Simulation summary

With HSE06//r²SCAN+rVV10, we obtain for the reaction HCl(g) → Cl(surface) + 1/2 H2(g) on clean In0.5Ga0.5As(110) surface after uptake of 4.1 Cl atoms/nm² (1.46 nm² cell) (remark: r2SCAN+rVV10 missed its lab check on metals; a rebuilt layer, which a real surface needn't reach; the alloy is an ordered stand-in) a mean reaction energy between zero coverage and this coverage of -0.70 eV.